First-principles data

Cd5Ag [P-6m2], lattice fixed to that of Au5Ag; r2SCAN; mean distance to the nearest neighbour: 2.864 Å; mean distance from the Cd site to its 12 nearest neighbours: 2.924 Å
rock-salt TaC [Fm-3m], +2.25% shear strain between [001] and [110]; r2SCAN; mean distance to the nearest neighbour: 2.231 Å; shortest distance from C to its first shell of neighbours: 2.231 Å; longest distance from C to its first shell of neighbours: 2.231 Å